Task: estimate the r2SCAN+rVV10 result for wurtzite Al0.75Sc0.25N with Zn on 18.8% of the cation sites and compensating vacancies on 6.25% of the N sites (stress-free, one quasi-random Al27Sc12Zn9N45 cell, uniform polarization reversal through the layered hexagonal structure) (remark: this method missed its lab check; real films switch at far lower fields).
Answer: intrinsic coercive field for forward switching, from the steepest slope of the energy path 13.1 MV/cm and intrinsic coercive field from the maximum slope of the switching path, backward 14.4 MV/cm

Task: estimate the GGA-PBEsol result for 6.25% Ce-substituted polar orthorhombic ZrO₂ (Pca21) with layer-by-layer dopant filling of adjacent cation planes normal to b (stress-free Zr₃₀Ce₂O₆₄ supercell, uniform polarization switching through the Pbcm phase, oxygen passing through the cation planes) (remark: the same calculation in r2SCAN+rVV10 missed its lab check; real films switch at far lower fields).
Answer: intrinsic coercive field for forward switching, from the steepest slope of the energy path 14.1 MV/cm and intrinsic coercive field from the maximum slope of the switching path, backward 14.0 MV/cm

Task: estimate the GGA-PBEsol result for polar orthorhombic (Pca21) Hf0.5Zr0.5O2 with La on 6.25% of the cation sites and F on 3.12% of the anion sites (stress-free, one quasi-random Hf15Zr15La2O62F2 cell, uniform polarization reversal through the tetragonal structure) (remark: the same calculation in r2SCAN+rVV10 missed its lab check; real films switch at far lower fields).
Answer: intrinsic coercive field for forward switching, from the steepest slope of the energy path 11.2 MV/cm and intrinsic coercive field from the maximum slope of the switching path, backward 9.9 MV/cm

Task: estimate the r²SCAN result for polar orthorhombic (Pca21) HfO2 with Fe on 12.5% of the cation sites and compensating vacancies on 3.12% of the O sites (stress-free, one quasi-random Hf28Fe4O62 cell, uniform polarization reversal with oxygen crossing the cation planes, through Pbcm) (remark: the same calculation in r2SCAN+rVV10 missed its lab check; includes an atom's hop to another site; real films switch at far lower fields).
Answer: intrinsic coercive field for forward switching, from the steepest slope of the energy path 17.8 MV/cm and intrinsic coercive field from the maximum slope of the switching path, backward 15.3 MV/cm

Q: What does GGA-PBEsol give for titanium-doped wurtzite Zn₀.₆₇Mg₀.₃₃O (2.08% of the cation sites) with 2.08% compensating cation vacancies (0 GPa, one Zn₃₀Mg₁₆TiO₄₈ quasirandom supercell, spatially uniform +P to −P switching through P6_3/mmc) (remark: the same calculation in r2SCAN+rVV10 missed its lab check; real films switch at far lower fields)?
A: The intrinsic coercive field for forward switching, from the steepest slope of the energy path is 9.8 MV/cm and the intrinsic coercive field from the maximum slope of the switching path, backward is 5.7 MV/cm.

Task: estimate the GGA-PBEsol result for polar orthorhombic (Pca21) ZrO2 with Mg on 3.12% of the cation sites and compensating vacancies on 1.56% of the O sites ((001) film at 0% biaxial strain, one quasi-random Zr31MgO63 cell, uniform polarization reversal with oxygen crossing the cation planes, through Pbcm) (remark: the same calculation in r2SCAN+rVV10 missed its lab check; real films switch at far lower fields).
Answer: intrinsic coercive field for forward switching, from the steepest slope of the energy path 14.4 MV/cm and intrinsic coercive field from the maximum slope of the switching path, backward 14.3 MV/cm

Task: estimate the DFT-LDA result for polar orthorhombic (Pca21) HfO2 with Ce on 6.25% of the cation sites, with the dopants filling adjacent cation planes in turn, normal to the polar phase's c axis (stress-free, Hf30Ce2O64 cell, uniform polarization reversal with the polar and spacer layers swapping roles) (remark: the same calculation in r2SCAN+rVV10 missed its lab check; another path to the same state is lower; real films switch at far lower fields).
Answer: intrinsic coercive field for forward switching, from the steepest slope of the energy path 20.1 MV/cm and intrinsic coercive field from the maximum slope of the switching path, backward 20.4 MV/cm

Task: estimate the r²SCAN result for wz-AlN with Sc on 50% of all cation sites, added plane by plane to adjacent (0001) layers (stress-free Al₂₄Sc₂₄N₄₈ supercell, coherent polarization reversal via the layered hexagonal structure) (remark: the same calculation in r2SCAN+rVV10 missed its lab check; real films switch at far lower fields).
Answer: intrinsic coercive field for forward switching, from the steepest slope of the energy path 9.6 MV/cm and intrinsic coercive field from the maximum slope of the switching path, backward 9.6 MV/cm